r2SCAN run on crystalline GaAs (F-43m) containing 6.25 Sn_As impurities per hundred As sites (1.4×10²¹ cm⁻³), neutral dopant in a -43m configuration, repeated periodically, cell clamped at the dopant-free r2SCAN lattice (remark: not checked against measurements) finished: mean nearest-neighbor distance of Sn = 2.554 Å, displacement of Sn from the lattice site = 0.00 Å, mean nearest-neighbor distance of the replaced atom in the undoped host = 2.454 Å
r2SCAN run on diamond-cubic Ge [Fd-3m], As on Ge's site next to As on Ge's site, in its lowest form at each charge (remark: the pair may not be bound) finished: relaxation volume (charge +1, Fermi level at the valence band top) = 8.8 Å³, relaxation volume (charge +1, Fermi level at the conduction band bottom) = 16.3 Å³, slope of the formation energy with tensile biaxial strain in the (001) plane (charge +1, Fermi level at the valence band top) = -51 meV/%, slope of the formation energy with tensile strain under uniaxial stress along [110] (charge +1, Fermi level at the valence band top, minimum over orientations) = -54 meV/%, slope of the formation energy with tensile strain under uniaxial stress along [110] (charge +1, Fermi level at the valence band top, maximum over orientations) = 3 meV/%
G0W0@ωB97X-D3(BJ)//ωB97X-D3(BJ) run on gaseous Mo(CO)4(PMe3), name: tetracarbonyl(trimethylphosphine)molybdenum (remark: not checked against measurements) finished: binding energy of occupied level 19 (counted from the highest, with levels of like energy grouped) = 18.3 eV, binding energy of occupied level 20 (counted from the highest, with levels of like energy grouped) = 18.6 eV, binding energy of occupied level 21 (counted from the highest, with levels of like energy grouped) = 23.0 eV, binding energy of occupied level 22 (counted from the highest, with levels of like energy grouped) = 24.9 eV, binding energy of occupied level 23 (counted from the highest, with levels of like energy grouped) = 33.3 eV, binding energy of occupied level 24 (counted from the highest, with levels of like energy grouped) = 34.0 eV
r2SCAN run on titanium [P63/mmc], Ti-site Sb at the energy barrier top for 1/3[-12-10] shear on (10-10) (remark: this method probably overstates the magnetism) finished: magnetic moment of Sb (on the site nearest the fault plane) = 0.03 μB, magnetic moment of Sb (far from the fault) = 0.00 μB